intermetallic Cu$_{6}$Au$_{2}$Zn$_{3}$ (P-1), recoil-free γ-ray resonance absorption by gold-197 by DFT (r2SCAN) → quadrupole splitting (Au) -1.86 mm/s, field gradient Vzz (Au) -15.7 ×10²¹ V/m², field gradient's asymmetry (Au) 0.87
intermetallic Ni$_{2}$PtIn (P4/mmm) by r2SCAN with spin–orbit coupling → orbital moments (spins along c, Ni) 0.032 μB, orbital moments (spins along c, In) -0.001 μB, orbital moments (spins along a, Ni) 0.013 μB, orbital moments (spins along a, In) 0.002 μB
ordered Sr$_{3.5}$Ca$_{0.5}$IrO$_{6}$ (R32) by DFT (r2SCAN) → quadrupole coupling size (Ir) 566 MHz, highest NQR line (Ir) 295 MHz
hafnium manganese boride HfMn$_{3}$B$_{2}$ (P6/mmm) by r2SCAN with spin–orbit coupling → orbital moments (spins along c, Mn) 0.013 μB, orbital moments (spins along a, Mn) 0.008 μB
ScHfIrGa (P4mm) by DFT (r2SCAN) → field gradient Vzz (Hf) 4.13 ×10²¹ V/m²
alpha-NaFeO2-type SrHfN2 (R-3m), N vacancy by hybrid DFT (HSE06) → transition level above valence band (+3/+2) 0.50 eV, transition level below conduction band (+3/+2) 0.69 eV
VNi14Ga (P4/mmm) by r2SCAN with spin–orbit coupling → magnetic anisotropy constant 0.53 MJ/m³, magnetic anisotropy energy 0.044 meV per magnetic atom, magnetic anisotropy field 3.0 T, magnetic hardness parameter 1.83, bound on the energy product 40 kJ/m³
titanium tantalum gold carbide TiTaAuC (R3m), recoil-free γ-ray resonance absorption by gold-197 by DFT (r2SCAN) → quadrupole splitting (Au) -3.93 mm/s, field gradient Vzz (Au) -37.0 ×10²¹ V/m², field gradient's asymmetry (Au) 0.00
NaYHgCl6 (P-31c) by r2SCAN+rVV10 → field gradient Vzz (Hg) 1.52 ×10²¹ V/m², field gradient's asymmetry (Hg) 0.00, quadrupole coupling size (Hg) 14.2 MHz, highest NQR line (Hg) 7.09 MHz
Al$_{2}$MgO$_{4}$ spinel, vanadium atom occupying a Mg lattice site, in the growth that favours it most by r2SCAN with HSE06 band edges → formation energy with Fermi level at valence band top (charge +3) -8.02 eV, formation energy with Fermi level at valence band top (charge +2) -6.16 eV, formation energy with Fermi level at valence band top (charge +1) -3.66 eV, formation energy with Fermi level at valence band top (charge 0) 1.62 eV, formation energy with Fermi level at valence band top (charge -1) 8.80 eV
cesium gold selenide Cs$_{3}$AuSe$_{2}$ (R-3c) by r2SCAN+rVV10 → field gradient Vzz (Au) -53.8 ×10²¹ V/m², field gradient's asymmetry (Au) 0.00
silver niobium sulfide AgNbS$_{4}$ (P1) by r2SCAN shifted to the HSE06 gap → direct absorption at 589 nm 11 per μm
SrZr$_{4}$As$_{6}$O$_{24}$ (R-3), at 300 K by DFT (r2SCAN) → lattice thermal conductivity 1.0 W/(m K), isotopically pure lattice thermal conductivity 1.0 W/(m K), lattice thermal conductivity in 100 nm grains 1.0 W/(m K), lattice thermal diffusivity 0.56 mm²/s, heat capacity weighted anharmonic linewidth percent of frequency 4.4
ordered TiFeCoIn$_{0.5}$Ga$_{0.5}$ (P-4m2) by r2SCAN with spin–orbit coupling → magnetic anisotropy constant 0.20 MJ/m³, magnetic anisotropy energy 0.033 meV per magnetic atom
manganese palladium germanide MnPd$_{7}$Ge$_{2}$ (I4/mmm) by r2SCAN with spin–orbit coupling → magnetic anisotropy constant -0.19 MJ/m³, magnetic anisotropy energy -0.19 meV per magnetic atom
Al$_{2}$Ir$_{2}$NiFeV$_{2}$ (P-4m2) by r2SCAN with spin–orbit coupling → orbital moments (spins along c, Fe) 0.027 μB, orbital moments (spins along c, Ni) 0.021 μB, orbital moments (spins along a, Fe) 0.025 μB, orbital moments (spins along a, Ni) 0.020 μB
magnesium iridium germanide Mg$_{2}$Ir$_{2}$Ge$_{3}$ (C2/m) by DFT (r2SCAN) → quadrupole coupling size (Ir) 111 MHz, highest NQR line (Ir) 55.4 MHz
intermetallic Mn$_{6}$RhPt (P4/mmm) by r2SCAN with spin–orbit coupling → orbital moments (spins along c, Rh) 0.003 μB
rubidium osmium fluoride Rb$_{2}$OsF$_{8}$ (Imm2) by DFT (r2SCAN) → field gradient Vzz (Os) -73.7 ×10²¹ V/m², field gradient's asymmetry (Os) 0.02
intermetallic Ti$_{2}$PdSn (I4/mmm) by DFT (r2SCAN) → Curie temperature 211 K
LaCu2Au (Cmcm) by DFT (r2SCAN) → field gradient Vzz (Au) 21.5 ×10²¹ V/m², field gradient's asymmetry (Au) 0.01, quadrupole coupling size (Au) 284 MHz, highest NQR line (Au) 142 MHz
barium bismuth iridium oxide Ba$_{2}$BiIrO$_{6}$ (P-1) by DFT (r2SCAN) → field gradient's asymmetry (Bi) 0.36
cubic diamond (C), As$_{C}$–As$_{C}$ complex by hybrid DFT (HSE06) (remark: As_C–As_C(0) is lower with its parts further apart) → binding energy (positive if they attract) (As_C(0) + As_C(0) → As_C–As_C(0)) -0.37 eV
intermetallic LaIrAl (Pbcm) by DFT (r2SCAN) → field gradient Vzz (Ir) 26.8 ×10²¹ V/m², field gradient's asymmetry (Ir) 0.55
intermetallic Ni$_{5}$Rh$_{5}$Pt$_{2}$ (C2/m) by r2SCAN with spin–orbit coupling → orbital moments (spins along b, Pt) 0.080 μB, orbital moments (spins along [0.81 0 1], Pt) 0.091 μB
intermetallic NiPdPt$_{2}$ (P4/mmm) by r2SCAN with spin–orbit coupling → magnetic anisotropy constant 1.43 MJ/m³, magnetic anisotropy energy 0.50 meV per magnetic atom, magnetic anisotropy field 8.6 T
amorphous SiO$_{2}$ with a CoTa metal gate by DFT (r2SCAN) (remark: a learned potential made the glass) → unrelaxed work of separation 1.964 J/m²
Ca8RhPt2 (Cm) by DFT (r2SCAN) → field gradient Vzz (Pt) -15.0 ×10²¹ V/m², field gradient's asymmetry (Pt) 0.27
intermetallic Sm$_{3}$Rh$_{2}$ (R-3) by DFT (r2SCAN) → energy above hull 5 meV/atom
FeRuTe₄ (#10), hole transport by HSE06 with spin–orbit coupling → highest power factor over relaxation time (300 K) 4.8 ×10¹⁰ W/(m K² s), highest power factor over relaxation time (600 K) 12 ×10¹⁰ W/(m K² s), highest power factor over relaxation time (900 K) 19 ×10¹⁰ W/(m K² s)
vertical BiTeBr/In2Se3-down heterostructure of monolayers by r2SCAN+rVV10 with HSE06 band edges (remark: unreliable, as it has next to no gap; this method failed a lab check: barrier for holes) → hole barrier from the lower sheet into the upper 1.408 eV
Ca$_{2}$Ba$_{3}$Si$_{2}$N$_{6}$ (C2/c), H$_{i}$, in the growth that favours it most by r2SCAN with HSE06 band edges (remark: further charges may be stable) → formation energy with Fermi level in mid gap 0.68 eV